Calculated properties

Si-I, O in an interstitial position complexed with F in an interstitial position, N↑ − N↓ equivalent to 0 μB at q = +1 and 1 μB at q = 0 by HSE06 + one-dimensional multiphonon theory (remark: one charge is never the lowest (negative U); such values missed their lab check badly, and real capture can be far faster) => σp (direct multiphonon, 300 K, q = 0) 3.4e-19 cm², σp (direct multiphonon, 150 K, q = 0) 1.1e-20 cm², σp (direct multiphonon, 450 K, q = 0) 3e-18 cm², direct multiphonon hole capture coefficient at 300 K for the defect in charge state 0 5.3e-12 cm³/s, Ea(σp) near 300 K, q = 0 before capture 0.14 eV
theta-Al2O3, Si substitutional on Al complexed with a Ga substitutional on Al, charge 0, spin 1/2, on the Al site with 4 O at a mean 1.77 Å and the Al site with 4 O at a mean 1.77 Å, about C1 symmetry, nucleus: O with 1 Si at 1.66 Å, 1 Al at 1.80 Å and 1 Ga at 1.95 Å, 1.66 Å from the atom with the most spin by r2SCAN on HSE06 geometries (remark: this charge is never the stable one; in a test radical the isotropic part was over 25% off the all-electron value) => isotropic hyperfine parameter a for ¹⁷O -211 MHz, anisotropic ¹⁷O hyperfine coupling constant b (A∥ = a + 2b) -20.8 MHz